Calculated properties

- tsumoite (BiTe), +1.2% (0001) biaxial strain: DFT-LDA energy relative to the unstrained cell 2.079 meV/atom, mean in-plane stress, positive in tension 0.828 GPa
- ordered Ga0.75Al0.25P [No. 156], uniaxial strain ∥ [0001]: +1%: GFN1-xTB (tight binding) energy relative to the unstrained cell 0.911 meV/atom, uniaxial stress, positive in tension 1.305 GPa
- Li2Ag4ZnPb [No. 166], under biaxial strain of -3.6% in the (0001) plane, other dimensions fixed: PET-OMat-S (machine-learned potential) energy relative to the unstrained cell 22.09 meV/atom, mean in-plane stress, positive in tension -5.990 GPa
- Ba3Zr2S7 [No. 139], under biaxial strain of -2.4% in the (001) plane, other dimensions fixed: PET-MAD-S 1.6 (machine-learned potential) energy relative to the unstrained cell 16.12 meV/atom, mean in-plane stress, positive in tension -4.267 GPa
- ordered Cd0.5Zn0.5O [No. 160], -0.5% (11-20) biaxial strain: GGA-PBE energy relative to the unstrained cell 0.416 meV/atom, mean in-plane stress, positive in tension -0.770 GPa
- ordered In0.25Ga0.75Sb [No. 156], +3% (0001) biaxial strain: GGA-PBE energy relative to the unstrained cell 15.89 meV/atom, mean in-plane stress, positive in tension 2.532 GPa
- Al3PAsSb [No. 156], uniaxial strain ∥ [11-20]: +1%: PET-OMAD-S+D3(BJ) (machine-learned potential) energy relative to the unstrained cell 0.609 meV/atom, uniaxial stress, positive in tension 0.822 GPa
- SnSi2C3 [No. 156], -2% (0001) biaxial strain: RPBE+D3 energy relative to the unstrained cell 13.84 meV/atom, mean in-plane stress, positive in tension -8.854 GPa
- InAlO3 [No. 161], uniaxial strain ∥ [1-100]: +2%: SevenNet-0 (machine-learned potential) energy relative to the unstrained cell 3.059 meV/atom, uniaxial stress, positive in tension 4.586 GPa
- Y2CdP2Br2 [No. 160], +1.5% (0001) biaxial strain: GGA-PBE energy relative to the unstrained cell 3.167 meV/atom, mean in-plane stress, positive in tension 1.171 GPa
- Ba4OBr6 [No. 186], uniaxial strain ∥ [0001]: -2.25%: GGA-PBE energy relative to the unstrained cell 1.515 meV/atom, uniaxial stress, positive in tension -0.592 GPa
- Li2MgZrO4 [I-4m2], +0.8% uniaxial strain along [001]: GGA-PBEsol energy relative to the unstrained cell 0.188 meV/atom, uniaxial stress, positive in tension 0.705 GPa